DFT results

Task: estimate the PET-OMat-S (machine-learned potential) result for VNbC2 (P-6).
Answer: elastic stiffness constant C44 109.6 GPa, Poisson's ratio (Hill) 0.321, longitudinal sound velocity v_l (polycrystalline) 7.585 km/s, S-wave velocity of the polycrystalline material 3.891 km/s and θ_D from elastic constants 581.4 K

Q: What does PET-OMat-S (machine-learned potential) give for tetragonal titanium(II) hydride?
A: The elastic stiffness constant C44 is 1.05 GPa, the Poisson's ratio (Hill) is 0.465, the longitudinal sound velocity v_l (polycrystalline) is 6.087 km/s, the S-wave velocity of the polycrystalline material is 1.555 km/s and the θ_D from elastic constants is 273.9 K.

Task: estimate the DFT-PBEsol result for KZn4As3 (P4/mmm).
Answer: elastic stiffness constant C44 10.29 GPa, Poisson's ratio (Hill) 0.299, longitudinal sound velocity v_l (polycrystalline) 3.395 km/s, S-wave velocity of the polycrystalline material 1.819 km/s and θ_D from elastic constants 218.3 K

Task: estimate the MACE-MPA-0 (machine-learned potential) result for MgSiAs2 (R-3m).
Answer: elastic stiffness constant C44 42.93 GPa, Poisson's ratio (Hill) 0.276, longitudinal sound velocity v_l (polycrystalline) 5.305 km/s, S-wave velocity of the polycrystalline material 2.951 km/s and θ_D from elastic constants 368.1 K